formula & space group & system & theory & result \\
\hline
Hf2ZrTiO8 & Cmm2 & - & DFT (PBEsol) & θD from elastic constants 551.9 K \\
Sr2Au & Fm-3m, No. 225 & - & N12 & formation energy -0.29 eV atom⁻¹ \\
Sr2OPo & P4/nmm, No. 129 & - & r2SCAN meta-GGA & cell volume per atom 28.2 Å3/atom \\
diyttrium carbide electride & R-3m, No. 166 & - & DFT (PBEsol) & formation energy -0.33 eV atom⁻¹ \\
cyanogen & Pbca, No. 61 & 4 GPa & HSE06+D3 & calculated energy band gap 5.43 eV \\
Ca3BeN2O & P4/mmm, No. 123 & - & DFT (PBEsol) & B0 98 GPa \\
Sr4PbSe5 & I4/m, No. 87 & - & DSH & calculated energy band gap 3.01 eV \\
MgLaZn2Cd & I-4m2, No. 119 & - & DFT-LDA & cell volume per atom 21.2 Å3/atom \\
Ra2Mg4Se5S & C2, No. 5 & - & HSE06 hybrid DFT & mass per unit volume 5.080 g/cm3; mean nearest-neighbour distance 2.723 Å; unit cell dimension a 6.954 Å; lattice constant b 13.57 Å; c-axis lattice parameter 6.954 Å; interaxial angle β in the conventional cell 103.5 degrees \\
Ti3RhAl3Sn2 & P-62m, No. 189 & - & DFT-LDA & cell volume per atom 17.1 Å3/atom \\
ordered Zr0.5Ti0.5Si & P2_1/m, No. 11 & - & r2SCAN+SOC & cell volume per atom 16.3 Å3/atom \\
ordered In0.6Al0.4As & R3m, No. 160 & 1 GPa & r2SCANh & calculated smallest direct gap 1.261 eV \\
NiAuCu2 & R3m, No. 160 & - & DFT (PBEsol) & longitudinal sound speed in the polycrystalline material 4.547 km/s; speed of sound (shear waves, polycrystal) 2.159 km/s; θD from elastic constants 308.9 K \\
Li5InF8 & I-4m2, No. 119 & - & HSE06 hybrid DFT & formation energy -2.90 eV atom⁻¹ \\
NiSi2 & Fm-3m & - & PBEsol+DMFT & highest long-lived on-site d-electron moment in the paramagnetic (PM) phase 0.016 μB; largest instantaneous d-shell magnetic moment 0.971 μB; m*/m_band 1.060 \\
ordered HgS0.5Te0.5 & P-4m2, No. 115 & under biaxial strain of +1% in the (001) plane & PBEsol+D3(BJ) & calculated energy band gap 0.00 eV \\